Computed values

[r2SCAN+rVV10] O on S's site in free-standing monolayer MoS2 (2H) under 2% biaxial tension: stable charge state at midgap Fermi level = 0.00 e
[HSE] Co interstitial inside the layer of free-standing monolayer 2H-WSe2: stable charge state at midgap Fermi level = 0.00 e, most positive thermodynamically stable charge = 0.00 e, lower limit of the stable charge-state range = -1 e